Simulation summary

the fifth transition state in the aqueous cleavage of the Si-N bond of SiF3-N(SiH3)2 (a cluster model of silicon nitride) by HF with acetic acid, 3 further explicit waters, etchant at 1 mol/L, its parts already together, associative path; at this point: Si-N breaks / ωB97M-V/SMD//B3LYP-D4 / Si-N Wiberg bond order (bond to the leaving group): 0.07 / IAO charge on the central Si atom: 2.03 e / leaving-nitrogen IAO charge: -1.15 e
second transition state in the aqueous cleavage of the Si-N bond of SiH3-NHSiH3 (a cluster model of hydrogen-rich nitride or polysilazane) by OH⁻, 3 further explicit waters, etchant at 1 mol/L, associative path; at this point: Si-N breaks and H transfer / ωB97M-V/SMD//B3LYP-D4 / Si-N Wiberg bond order (bond to the leaving group): 0.45 / IAO charge on the central Si atom: 0.99 e / leaving-nitrogen IAO charge: -1.07 e
fifth transition state in the aqueous cleavage of the Si-N bond of Si(NHSiH3)F2-NHSiH3 (a cluster model of silicon nitride) by water (helped by H3PO4), 3 further explicit waters, etchant at 1 mol/L, associative path; at this point: H transfer / ωB97M-V/SMD//B3LYP-D4 / Si-N Wiberg bond order (bond to the leaving group): 0.46 / IAO charge on the central Si atom: 1.87 e / leaving-nitrogen IAO charge: -0.92 e
fourth transition state in the aqueous cleavage of the Si-N bond of Si(NH2)3-NHSi(CH3)3 (a cluster model of SiCN) by H3PO4, 3 further explicit waters, etchant at 1 mol/L, associative path; at this point: H transfer / ωB97M-V/SMD//B3LYP-D4 / Si-N Wiberg bond order (bond to the leaving group): 0.63 / IAO charge on the central Si atom: 1.74 e / leaving-nitrogen IAO charge: -1.07 e
third saddle point on the path by which the OH⁻ anion cleaves the Si–N bond of the silicon nitride model compound Si(NHSiH₃)(OH)₂-NHSiH₃ in water, 3 further explicit waters, etchant at 1 mol/L, associative path; at this point: Si-N breaks and H transfer / ωB97M-V/SMD//B3LYP-D4 / Si-N Wiberg bond order (bond to the leaving group): 0.23 / IAO charge on the central Si atom: 1.82 e / leaving-nitrogen IAO charge: -0.97 e
the first intermediate in the aqueous cleavage of the Si-N bond of Si(OH)3-NHSiH3 (a cluster model of silicon nitride) by NH2O⁻, 3 further explicit waters, etchant at 1 mol/L, associative path; at this point: adduct / ωB97M-V/SMD//B3LYP-D4 / Si-N Wiberg bond order (bond to the leaving group): 0.73 / IAO charge on the central Si atom: 1.81 e / leaving-nitrogen IAO charge: -1.19 e
the second intermediate in the aqueous cleavage of the Si-N bond of SiF3-N(SiH3)2 (a cluster model of silicon nitride) by NH2O⁻, 3 further explicit waters, etchant at 1 mol/L, associative path; at this point: adduct / ωB97M-V/SMD//B3LYP-D4 / Si-N Wiberg bond order (bond to the leaving group): 0.57 / IAO charge on the central Si atom: 1.87 e / leaving-nitrogen IAO charge: -1.30 e / Si-O Wiberg bond order (new bond): 0.57
transition state of the first step of aqueous silicon–nitrogen bond cleavage by H₃PO₄ in the silicon nitride model compound Si(OH)₃–N(SiH₃)₂, 3 further explicit waters, etchant at 1 mol/L, associative path; at this point: Si-O forms / ωB97M-V/SMD//B3LYP-D4 / Si-N Wiberg bond order (bond to the leaving group): 0.51 / IAO charge on the central Si atom: 1.86 e / leaving-nitrogen IAO charge: -1.09 e / WBI of the forming Si–O bond: 0.18
third saddle point on the path by which the OH⁻ anion cleaves the Si–N bond of the silicon nitride model compound Si(NH₂)F₂-NH₂ in water, 3 further explicit waters, etchant at 1 mol/L, associative path; at this point: Si-N breaks and H transfer / ωB97M-V/SMD//B3LYP-D4 / Si-N Wiberg bond order (bond to the leaving group): 0.17 / IAO charge on the central Si atom: 1.89 e / leaving-nitrogen IAO charge: -0.82 e
second transition state in the aqueous cleavage of the Si-N bond of Si(NH2)3-NHSiH3 (a cluster model of silicon nitride) by acid hydrolysis with H3O⁺, 3 further explicit waters, etchant at 1 mol/L, associative path; at this point: 3 H transfers / ωB97M-V/SMD//B3LYP-D4 / Si-N Wiberg bond order (bond to the leaving group): 0.76 / IAO charge on the central Si atom: 1.72 e / leaving-nitrogen IAO charge: -1.18 e
TS2 for H₃PO₄-assisted Si–N hydrolysis of Si(NH₂)₂(OH)-NHSiH₃ (Si3N4 cluster model) in water, 3 further explicit waters, etchant at 1 mol/L, associative path; at this point: 2 H transfers / ωB97M-V/SMD//B3LYP-D4 / Si-N Wiberg bond order (bond to the leaving group): 0.73 / IAO charge on the central Si atom: 1.76 e / leaving-nitrogen IAO charge: -1.17 e
second transition state in the aqueous cleavage of the Si-N bond of Si(NHSiH3)2(NH2)-NH2 (a cluster model of silicon nitride) by water (helped by H2PO4⁻), 3 further explicit waters, etchant at 1 mol/L, associative path; at this point: H transfer / ωB97M-V/SMD//B3LYP-D4 / Si-N Wiberg bond order (bond to the leaving group): 0.37 / IAO charge on the central Si atom: 1.72 e / leaving-nitrogen IAO charge: -0.76 e